First-principles data

OFR2 gives Zr2CO (R3m) (on the lattice of Ti2CO) a density of states within about 0.2 eV of the Fermi energy of 0.149 states/eV per atom.
HSE06 hybrid DFT gives NbW2 (Cmmm, no. 65) a density of states within about 0.2 eV of the Fermi energy of 0.375 states/eV per atom.
r2SCAN meta-GGA gives HfMgPd2 (Fm-3m, no. 225) a density of states within about 0.2 eV of the Fermi energy of 0.543 states/eV per atom, a mean magnitude of the group velocity on the Fermi surface of 6.390 10⁵ m/s, a polarization-averaged intraband plasma energy of 6.089 eV and a directionally averaged resistivity–mean free path product of 9.009 10⁻¹⁶ Ω m².
HSEsol predicts that BaZn3In (I4mm) has a density of states within about 0.2 eV of the Fermi energy of 0.482 states/eV per atom.
optB86b-vdW predicts that AlCaSi (Cmcm, no. 63) has a density of states within about 0.2 eV of the Fermi energy of 0.458 states/eV per atom.
rMS-RPBEl gives Cu3Li (Pmm2, no. 25) a density of states within about 0.2 eV of the Fermi energy of 0.327 states/eV per atom.
PBEsol+SOC gives AlNi2 (Fd-3m, no. 227) a density of states within about 0.2 eV of the Fermi energy of 1.141 states/eV per atom.
AM05 predicts that Ag5Sn (C2) has a density of states within about 0.2 eV of the Fermi energy of 0.270 states/eV per atom.
OFR2 gives CuIr2Pt (P4/mmm, no. 123) (remark: doubtful) a density of states within about 0.2 eV of the Fermi energy of 1.217 states/eV per atom and a mean magnitude of the group velocity on the Fermi surface of 3.528 10⁵ m/s.
r2SCAN meta-GGA gives Ga3Ge2NiSc3 (P-62m, no. 189) a density of states within about 0.2 eV of the Fermi energy of 0.511 states/eV per atom.
DFT-LDA gives PtRuAl2 (Fm-3m) a density of states within about 0.2 eV of the Fermi energy of 0.290 states/eV per atom and a mean magnitude of the group velocity on the Fermi surface of 4.813 10⁵ m/s.
PBEsol+D3 predicts that AuCdCs2I (P4/nmm, no. 129) (P = 6 GPa) (remark: doubtful) has a density of states within about 0.2 eV of the Fermi energy of 0.187 states/eV per atom.